Computed values

## W3PtS8 (P-6m2)
rev-vdW-DF2 results
formation energy: -0.67 eV atom⁻¹

## Cu2O (Pn-3m, cubic)
PBE results
remark: doubtful
formation energy: -0.42 eV atom⁻¹
lab value: formation enthalpy = -167 kJ/mol (Cu2O type, 298 K)

## In3GaS4 (I-42m)
PET-MAD-S 1.6 (machine-learned potential) results
formation energy: -0.64 eV atom⁻¹

## delta2-MoN
PBEsol results
formation energy: -0.63 eV atom⁻¹
lab value: MoN (phase not stated): formation enthalpy = -17 kcal/mol

## In3TeSeS, two-dimensional crystal
revPBE results
remark: doubtful: it includes the strain energy of another functional's geometry
formation energy: -0.47 eV atom⁻¹

## La2NiZnSb4 (P-4m2, tetragonal)
MACE-MPA-0 (machine-learned potential) results
formation energy: -0.74 eV atom⁻¹

## WZrSSe3 (P3m1, trigonal)
PBE+D3(BJ) results
formation energy: -0.86 eV atom⁻¹

## Ge4SSe3 (Pm)
LDA results
remark: doubtful: it includes the strain energy of another functional's geometry
formation energy: -0.23 eV atom⁻¹

## Ag5CuSn6 (P-3m1, trigonal)
LDA results
formation energy: -0.02 eV atom⁻¹

## rutile NbO2
PW91 results
remark: doubtful: it includes the strain energy of another functional's geometry
formation energy: -2.61 eV atom⁻¹
lab value: formation enthalpy = -797 kJ/mol, or -2.75 eV/atom (rutile type)

## TiTa2NbO8 (Imm2, orthorhombic)
r2SCAN results
remark: doubtful: it includes the strain energy of another functional's geometry
formation energy: -2.96 eV atom⁻¹

## TiYAl2O6 (I-42m)
SevenNet-l3i5 (machine-learned potential) results
formation energy: -2.93 eV atom⁻¹

## Y2ZrSiO7 (Cm)
PBEsol results
formation energy: -3.41 eV atom⁻¹

## Sc2CoIrO6 (C2/m, monoclinic)
optB88-vdW results
remark: doubtful: it includes the strain energy of another functional's geometry
formation energy: -2.35 eV atom⁻¹

## SnO2 (P3_221, trigonal)
r2SCAN results
formation energy: -1.45 eV atom⁻¹
lab value: SnO2 (P42/mnm): formation enthalpy = -577.6 kJ/mol (298 K)

## Ta3W5 (Pmmm)
LDA results
formation energy: -0.10 eV atom⁻¹